formula  symmetry  case  functional  closest C-W contact [Å]  d(C–V_W) with the vacancy at the nearest ideal W site [Å]
tungsten mononitride  No. 221  one C atom captured by the W monovacancy, C next to 5 W  r²SCAN  2.10  2.01